DFT results

Compound, Symmetry, Functional, E_form [eV per atom], measured
wadsleyite (magnesium orthosilicate), No. 74, r2SCAN+rVV10, -3.1, "formation enthalpy = -2142 kJ/mol, or -3.1715 eV/atom (β, 298 K)"
GeSTm₂, No. 141, DFT-r2SCAN, -1.7, -
rock-salt TiN, Fm-3m, revTPSS, -1.8, "formation enthalpy = -338 kJ/mol (cubic, 298 K)"
AgCr₅S₈, No. 11, DFT-r2SCAN, -0.9, -
TaZn2Al, P4/mmm, DFT-r2SCAN, -0.2, -
NbSnZr, No. 139, DFT-PBEsol, -0.4, -
ErGe₂Ni₂, No. 139, DFT-r2SCAN, -0.7, -
AsGePa, No. 139, DFT-r2SCAN, -0.9, -
Ho₅Os₂Te₂, No. 63, DFT-r2SCAN, -0.8, -
CoNiSi₄, No. 123, DFT-r2SCAN, -0.4, -
GeMg₇O₁₂Zn₄, No. 156, r2SCANh, -2.3, -
Co₃SiY₂, No. 166, DFT-r2SCAN, -0.3, -
Nb₅O₉Sr₂, No. 123, DFT-r2SCAN, -2.8, -
Ca₂Cl₃F, No. 15, r2SCAN+rVV10, -3.1, -
B-type gadolinium oxide, -, r2SCAN+rVV10, -3.8, "formation enthalpy = -1819.6 kJ/mol (monoclinic, 298 K)"
Rb2S3, Cmc21, r2SCAN+rVV10, -1.0, -